At the r2SCAN+U and HSE06 level, SnMnMgLaO$_6$ (Pc) shows an elastic stiffness C44 of 64.5 GPa, an elastic stiffness C55 of 77.9 GPa, an elastic stiffness C66 of 81.5 GPa, an elastic stiffness C15 of -20.3 GPa, an elastic stiffness C25 of -10.6 GPa and an elastic stiffness C35 of -11.8 GPa.
At the r2SCAN+rVV10 and r2SCAN level, Au2SeS (Cm) shows an elastic stiffness C46 of 4.1 GPa.
According to r2SCAN+rVV10 and r2SCAN, SnCdNa$_2$S$_4$ (I$\bar{4}$) has an elastic stiffness C11 of 61.3 GPa, an elastic stiffness C12 of 29.2 GPa, an elastic stiffness C13 of 29.8 GPa, an elastic stiffness C33 of 23.2 GPa, an elastic stiffness C44 of 15.4 GPa and an elastic stiffness C66 of 2.2 GPa.
At the r2SCAN+rVV10 and r2SCAN level, Al$_2$BaTe$_4$ (I422) shows an elastic stiffness C11 of 40.1 GPa, an elastic stiffness C12 of 17.5 GPa, an elastic stiffness C13 of 16.7 GPa, an elastic stiffness C33 of 66.9 GPa, an elastic stiffness C44 of 20.0 GPa and an elastic stiffness C66 of 15.0 GPa.
According to r2SCAN, Sr$_3$B$_6$O$_{11}$F$_2$ (P2$_1$) has an elastic stiffness C44 of 72.7 GPa, an elastic stiffness C55 of 63.5 GPa, an elastic stiffness C66 of 48.8 GPa, an elastic stiffness C15 of 25.4 GPa, an elastic stiffness C25 of 10.9 GPa and an elastic stiffness C35 of 8.3 GPa.
At the r2SCAN+U and HSE06 level, FeAlTiO5 (Cmc21) shows an elastic stiffness C11 of 348 GPa, an elastic stiffness C12 of 167 GPa, an elastic stiffness C13 of 138 GPa, an elastic stiffness C22 of 338 GPa, an elastic stiffness C23 of 101 GPa and an elastic stiffness C33 of 326 GPa.
At the r2SCAN+rVV10 and r2SCAN level, AlInZn$_3$Se$_6$ (R3) shows an elastic stiffness C15 of -0.1 GPa.
At the r2SCAN level, Na$_2$MoO$_6$Se (P2$_1$3) shows an elastic stiffness C11 of 70.9 GPa, an elastic stiffness C12 of 35.0 GPa and an elastic stiffness C44 of 30.8 GPa.
According to r2SCAN+rVV10 and r2SCAN, InBiBa$_2$Se$_5$ (Cmc2$_1$) has an elastic stiffness C44 of 18.0 GPa, an elastic stiffness C55 of 34.4 GPa and an elastic stiffness C66 of 22.9 GPa.
At the r2SCAN level, GeTa$_2$O$_6$ (Cc) shows an elastic stiffness C44 of 119 GPa, an elastic stiffness C55 of 56.9 GPa, an elastic stiffness C66 of 63.9 GPa, an elastic stiffness C15 of 13.2 GPa, an elastic stiffness C25 of 9.5 GPa and an elastic stiffness C35 of 18.2 GPa.
According to r2SCAN, BiTeO$_4$ (C2) has an elastic stiffness C44 of 46.1 GPa, an elastic stiffness C55 of 49.2 GPa, an elastic stiffness C66 of 33.5 GPa, an elastic stiffness C15 of -5.0 GPa, an elastic stiffness C25 of -6.4 GPa and an elastic stiffness C35 of 7.3 GPa.
At the r2SCAN level, Ba$_{12}$Cl$_5$F$_{19}$ (P$\bar{6}$2m) shows an elastic stiffness C11 of 89.7 GPa, an elastic stiffness C12 of 45.1 GPa, an elastic stiffness C13 of 38.1 GPa, an elastic stiffness C33 of 81.9 GPa and an elastic stiffness C44 of 20.5 GPa.